formula	symmetry	system	functional	remark	result
trigonal Bi$_4$GeTe$_7$	#164	negative charge carriers (e⁻)	r2SCAN + spin-orbit coupling	The undoped crystal's own electrons and holes change the coefficient by 10 μV/K or more up to 10¹⁹ per cm³ at 300 K, up to 10¹⁹ at 600 K and up to 10²⁰ at 900 K, and the second set's often at heavier doping and lower temperature too. Those values, of which some even have their sign reversed, hang on the gap, and on giving electrons and holes the same relaxation time. r2SCAN can close a real gap. HSE06 gives these bands a gap of 0.01 eV	thermopower S with 1e+18 carriers/cm³ at 600 K 20 μV K⁻¹
rhombohedral Li$_8$Pb$_3$	#166	hole-type charge carriers	HSE06 + spin-orbit coupling	-	thermopower S with 1e+21 carriers/cm³ at 600 K 4 μV K⁻¹
monoclinic Bi$_3$SeS$_3$	#11	hole-type charge carriers	HSE06 + spin-orbit coupling	-	thermopower S with 1e+20 carriers/cm³ at 600 K -6 μV K⁻¹
rhombohedral BaNb$_2$O$_3$(PO$_4$)$_2$	#167	hole-type charge carriers	r2SCAN + spin-orbit coupling	The holes are so heavy that they may hop rather than move in bands, which the calculation assumes	thermopower S with 1e+18 carriers/cm³ at 600 K 815 μV K⁻¹; thermopower S with 1e+19 carriers/cm³ at 600 K 617 μV K⁻¹; thermopower S with 1e+20 carriers/cm³ at 600 K 419 μV K⁻¹; thermopower S with 1e+21 carriers/cm³ at 600 K 225 μV K⁻¹
hexagonal SrZnSn	#194	hole-type charge carriers	r2SCAN + spin-orbit coupling	The undoped crystal's own electrons and holes change the coefficient by 10 μV/K or more up to 10²⁰ per cm³ at 300 K, up to 10²⁰ at 600 K and up to 10²⁰ at 900 K, and the second set's often at heavier doping and lower temperature too. Those values, of which some even have their sign reversed, hang on the overlap, and on giving electrons and holes the same relaxation time. r2SCAN can close a real gap. HSE06 gives these bands no gap	thermopower S with 1e+20 carriers/cm³ at 600 K -4 μV K⁻¹
ZnGeAsP	R3m	electrons	HSE06 + spin-orbit coupling	-	thermopower S with 1e+18 carriers/cm³ at 600 K -46 μV K⁻¹; thermopower S with 1e+19 carriers/cm³ at 600 K -99 μV K⁻¹; thermopower S with 1e+20 carriers/cm³ at 600 K -119 μV K⁻¹
tetragonal AgCu$_2$SbSe$_4$	#121	negative charge carriers (e⁻)	HSE06 + spin-orbit coupling	-	thermopower S with 1e+18 carriers/cm³ at 600 K -227 μV K⁻¹; thermopower S with 1e+19 carriers/cm³ at 600 K -164 μV K⁻¹; thermopower S with 1e+20 carriers/cm³ at 600 K -116 μV K⁻¹
NaLi3Si6	Pnma	electrons	r2SCAN + spin-orbit coupling	The undoped crystal's own electrons and holes change the coefficient by 10 μV/K or more up to 10¹⁸ per cm³ at 300 K, up to 10¹⁹ at 600 K and up to 10²⁰ at 900 K, and the second set's often at heavier doping and lower temperature too. Those values, of which some even have their sign reversed, hang on the gap, and on giving electrons and holes the same relaxation time. r2SCAN usually makes a gap too narrow. HSE06 gives these bands a gap of 0.47 eV	thermopower S with 1e+18 carriers/cm³ at 600 K -2 μV K⁻¹
hexagonal calcium digermanide (CaGe$_2$)	#186	hole-type charge carriers	r2SCAN + spin-orbit coupling	The undoped crystal's own electrons and holes change the coefficient by 10 μV/K or more up to 10²⁰ per cm³ at 300 K, up to 10²⁰ at 600 K and up to 10²⁰ at 900 K, and the second set's often at heavier doping and lower temperature too. Those values, of which some even have their sign reversed, hang on the overlap, and on giving electrons and holes the same relaxation time. r2SCAN can close a real gap. HSE06 gives these bands no gap	thermopower S with 1e+21 carriers/cm³ at 600 K 18 μV K⁻¹
YPtGe2	Immm	electrons	r2SCAN + spin-orbit coupling	The undoped crystal's own electrons and holes change the coefficient by 10 μV/K or more up to 10²¹ per cm³ at 300 K, up to 10²¹ at 600 K and up to 10²¹ at 900 K, and the second set's often at heavier doping and lower temperature too. Those values, of which some even have their sign reversed, hang on the overlap, and on giving electrons and holes the same relaxation time. HSE06 gives these bands no gap	thermopower S with 1e+20 carriers/cm³ at 600 K 4 μV K⁻¹
trigonal AsTe	#164	negative charge carriers (e⁻)	r2SCAN + spin-orbit coupling	The undoped crystal's own electrons and holes change the coefficient by 10 μV/K or more up to 10²⁰ per cm³ at 300 K, up to 10²⁰ at 600 K and up to 10²⁰ at 900 K, and the second set's often at heavier doping and lower temperature too. Those values hang on the overlap, and on giving electrons and holes the same relaxation time. r2SCAN can close a real gap	thermopower S with 1e+18 carriers/cm³ at 600 K -25 μV K⁻¹; thermopower S with 1e+19 carriers/cm³ at 600 K -34 μV K⁻¹
cubic Zn$_4$B$_6$O$_{12}$S	#217	hole-type charge carriers	HSE06 + spin-orbit coupling	-	thermopower S with 1e+18 carriers/cm³ at 600 K 860 μV K⁻¹; thermopower S with 1e+19 carriers/cm³ at 600 K 662 μV K⁻¹; thermopower S with 1e+20 carriers/cm³ at 600 K 464 μV K⁻¹; thermopower S with 1e+21 carriers/cm³ at 600 K 269 μV K⁻¹
tetragonal Rh$_2$MoO$_6$	#136	hole-type charge carriers	r2SCAN + spin-orbit coupling	The undoped crystal's own electrons and holes change the coefficient by 10 μV/K or more up to 10²¹ per cm³ at 300 K, up to 10²¹ at 600 K and up to 10²¹ at 900 K, and the second set's often at heavier doping and lower temperature too. Those values, of which some even have their sign reversed, hang on the overlap, and on giving electrons and holes the same relaxation time. r2SCAN can close a real gap. HSE06 gives these bands a gap of 0.63 eV	thermopower S with 1e+18 carriers/cm³ at 600 K -7 μV K⁻¹; thermopower S with 1e+20 carriers/cm³ at 600 K -4 μV K⁻¹
cubic YbPo	#225	hole-type charge carriers	HSE06 + spin-orbit coupling	-	thermopower S with 1e+20 carriers/cm³ at 600 K 106 μV K⁻¹; thermopower S with 1e+21 carriers/cm³ at 600 K 23 μV K⁻¹
rhombohedral Ba$_2$Mg(BO$_3$)$_2$	#166	negative charge carriers (e⁻)	HSE06 + spin-orbit coupling	-	thermopower S with 1e+18 carriers/cm³ at 600 K -656 μV K⁻¹; thermopower S with 1e+19 carriers/cm³ at 600 K -459 μV K⁻¹; thermopower S with 1e+20 carriers/cm³ at 600 K -270 μV K⁻¹; thermopower S with 1e+21 carriers/cm³ at 600 K -103 μV K⁻¹
hexagonal antiperovskite Ba$_3$BiN	-	negative charge carriers (e⁻)	HSE06 + spin-orbit coupling	-	thermopower S with 1e+18 carriers/cm³ at 600 K -565 μV K⁻¹; thermopower S with 1e+19 carriers/cm³ at 600 K -371 μV K⁻¹; thermopower S with 1e+20 carriers/cm³ at 600 K -199 μV K⁻¹; thermopower S with 1e+21 carriers/cm³ at 600 K -97 μV K⁻¹